When MgZn6Se5Te2 (R3m) is calculated with DFT (PBEsol), the formation energy from the elements is -0.61 eV/atom.

We ran DFT (r2SCAN) on UCuGa (P6_3/mmc) and found that its formation energy from the elements is -0.22 eV/atom.

We ran DFT (r2SCAN) on Ni3CuO (Pm-3m) and found that its formation energy from the elements is -0.18 eV/atom.

When AuCd2InS4 (I-42m) is calculated with PET-MAD-S 1.6+D3(BJ) (machine-learned potential), the formation energy from the elements is -0.64 eV/atom.

When IrRuZnGa (F-43m) is calculated with SCAN+rVV10, the formation energy from the elements is -0.24 eV/atom.

When BaAl2ZrO6 (R32) is calculated with hybrid DFT (HSE06), the formation energy from the elements is -2.98 eV/atom.

When PtPdSi2 (Pmc21) is calculated with MACE-MPA-0 (machine-learned potential), the formation energy from the elements is -0.62 eV/atom.

When Y4Sb3Bi (Cmmm) is calculated with DFT (r2SCAN), the formation energy from the elements is -1.34 eV/atom.

When Ba4SrCdN2Bi2 (Cmmm) is calculated with LAK (remark: doubtful: it includes the strain energy of another functional's geometry), the formation energy from the elements is -0.78 eV/atom.

When TiCoCuZn (F-43m) is calculated with hybrid DFT (HSE06), the formation energy from the elements is -0.26 eV/atom.

When ZrGeSi4N8 (I-4) is calculated with DFT (PBEsol), the formation energy from the elements is -0.92 eV/atom.

When Cr2Co3Sn2 (R3m) is calculated with PET-OMat-S (machine-learned potential), the formation energy from the elements is 0.12 eV/atom.